DFT results

(110)-oriented Al2CuIr surface [Cmme, no. 67], thickness t = 6.5 Å by DFT (PBE) -> work function 4.75 eV
(11-20)-oriented ordered Cd0.5Hg0.5S0.5Te0.5 surface [R3m, no. 160], thickness t = 8.7 Å by DFT (LDA) -> ionization energy 5.59 eV
In3GaSe3S [P3m1], neutral In vacancy (next to 1 In and 3 Se), 32-atom cell, from the pure elements by DFT (LDA) (remark: doubtful: it includes the strain energy of another functional's geometry) -> formation energy 2.90 eV
TeSe [C2], I substituting for Te (site 2 of 2), 1 in 18 by DFT (PBE) -> lattice constant a 13.62 Å, lattice constant b 4.347 Å, lattice constant c 8.025 Å, mean distance from the doped site to its 2 nearest neighbours 3.132 Å, change in volume per atom 0.507 %
AlAs3Ga2, (11-20) surface slab, approximately 8 Å thick, {110} in cubic notation by HSE06@PBE -> electron affinity 3.83 eV
FeScO3 [R32] by DFT (PBEsol) -> lattice constant a 5.125 Å, lattice constant c 14.05 Å
CrTe4Ti [C2/m, no. 12], 2D form, 2 layers thick by rev-vdW-DF2 -> theoretical band gap 0.00 eV
Ge2Si [Imma], As substituting for Ge (next to 4 Ge), 1 in 20 by DFT (PBEsol) -> lattice constant a 3.958 Å, lattice constant b 3.957 Å, lattice constant c 16.83 Å, mean distance from the doped site to its 4 nearest neighbours 2.492 Å, change in volume per atom 0.221 %
(100)-oriented MgPb surface [C2/m, no. 12], thickness t = 11.0 Å by vdW-DF2 (remark: doubtful: it includes the strain energy of another functional's geometry) -> surface energy 0.27 J/m²
C2Hf5N4V [Cm, no. 8], zirconium-for-hafnium substitution (Zr_Hf) (site 3 of 5), sublattice concentration 1/15 by DFT (PBEsol) -> lattice constant a 10.51 Å, lattice constant b 3.188 Å, lattice constant c 8.958 Å, mean distance from the doped site to its 6 nearest neighbours 2.260 Å, change in volume per atom 0.185 %
AlInO3 [R3c, no. 161] by HSEsol -> theoretical band gap 3.77 eV
Ba5O2PbSnSr [P4/mmm, no. 123] by LDA (VWN) -> theoretical band gap 0.00 eV
AsB4P2Sb [Pmm2, no. 25] by DFT (PBEsol) -> hole mass (harmonic mean over directions) 0.264 m_e
AsGa [Cmc21, no. 36], neutral hydrogen interstitial defect (H_i), (10-10) biaxial strain ε = +1%, 32-atom cell, As-rich limit by DFT (PBE) (remark: doubtful: it includes the strain energy of another functional's geometry) -> formation energy 1.93 eV
CoCuPt [P3m1, no. 156] by DFT (PBEsol) -> formation energy 0.04 eV per atom
(110)-oriented ordered Ge0.5Si0.5O2 surface [C2221, no. 20], thickness t = 15.2 Å by DFT (PBEsol) (remark: doubtful: it includes the strain energy of another functional's geometry) -> surface energy 0.89 J/m²
(11-20)-oriented AuCuSn2 surface [P-6m2, no. 187], thickness t = 10.6 Å by DFT (r2SCAN) -> work function 4.40 eV
GeSiZr [Fdd2, no. 43] by DFT (LDA) -> density of states within about 0.2 eV of the Fermi level 0.348 states/eV per atom
(110)-oriented rocksalt CTi surface, thickness t = 9.1 Å by DFT (PBE) (remark: doubtful: it includes the strain energy of another functional's geometry) -> surface energy 3.63 J/m²; vs experiment: CTi (Fm-3m): mean surface energy 1.19 J/m² (face)
ordered Na0.5Li0.5TaO3 [R3, no. 146] by DFT (PBE) -> formation energy -2.66 eV per atom
Bi2Te3 [R-3m, no. 166], 2D form, 2 layers thick by PBE+D3(BJ) -> electron effective mass 0.08 electron masses
ScAlIn2O6 [Cm] by DFT (r2SCAN) -> hole mass (harmonic mean over directions) 3.465 m_e
ordered HfSe1.75Te0.25 [Pm, no. 6], phosphorus-for-selenium substitution (PSe) (site 4 of 7), sublattice concentration 1/14 by MACE-MPA-0+D3(BJ) (machine-learned potential) -> substitution energy 1.70 eV
Ge3Hf3N8 [Imm2, no. 44], carbon-for-nitrogen substitution (CN) (next to 2 Ge and 2 Hf), sublattice concentration 1/16 by DFT (PBE) -> net spin moment of the cell 0.999 μB, largest spin moment on one atom 0.283 μB